Calculated properties

[PET-OMat-S (machine-learned potential)] tetragonal CuTa₂ in I4/mcm: Hill-averaged shear modulus G_H = 76.26 GPa, VRH-averaged elastic modulus E = 202.6 GPa, elastic modulus C11 = 297.1 GPa, elastic modulus C12 = 166.0 GPa, elastic modulus C13 = 135.2 GPa, elastic modulus C33 = 301.1 GPa
[r2SCAN meta-GGA] monoclinic Na₂Te₅ in C2/m: lowest ω_opt(Γ) (< 0 if imaginary) = -30.41 1/cm